DFT results

Calculations on hcp elemental magnesium (+4.5% isotropic strain within the (101̄0) plane) with r²SCAN yield a room-temperature resistivity of 4.4 μΩ·cm. Measurements on unstrained Mg (P63/mmc) find a resistivity of 4.35 μΩ cm (293 K, electrical conductivity).